Simulation summary

According to r²SCAN, TlBa2CuO5 (Tl-1201) has a plasma energy ħω_p of 2.24 eV, a root mean square (RMS) electron velocity on the Fermi surface of 2.75 ×10⁵ m/s, a ρ0λ product of 30.0 ×10⁻¹⁶ Ω m², a minimum unscreened plasma frequency of 0.81 eV, a maximum plasma frequency of 2.68 eV and a ρλ product along the best axis of 21.3 ×10⁻¹⁶ Ω m².
At the r²SCAN level, MgHf2Rh4Sn [R-3m] shows a plasma energy ħω_p of 3.74 eV, a root mean square (RMS) electron velocity on the Fermi surface of 3.85 ×10⁵ m/s, a ρ0λ product of 14.9 ×10⁻¹⁶ Ω m², a minimum unscreened plasma frequency of 3.74 eV, a maximum plasma frequency of 3.75 eV and a ρλ product along the best axis of 14.8 ×10⁻¹⁶ Ω m².
According to r²SCAN, tetragonal V2Ir9Pt [P4/mmm, #123] has a plasma energy ħω_p of 5.06 eV, a root mean square (RMS) electron velocity on the Fermi surface of 4.24 ×10⁵ m/s, a ρ0λ product of 9.30 ×10⁻¹⁶ Ω m², a minimum unscreened plasma frequency of 3.68 eV, a maximum plasma frequency of 5.62 eV and a ρλ product along the best axis of 7.66 ×10⁻¹⁶ Ω m².
At the r²SCAN level, tetragonal CmPdCuSi2 [I-4m2, #119] shows a plasma energy ħω_p of 4.58 eV, a root mean square (RMS) electron velocity on the Fermi surface of 6.27 ×10⁵ m/s, a ρ0λ product of 15.4 ×10⁻¹⁶ Ω m², a minimum unscreened plasma frequency of 4.07 eV, a maximum plasma frequency of 5.46 eV and a ρλ product along the best axis of 11.1 ×10⁻¹⁶ Ω m².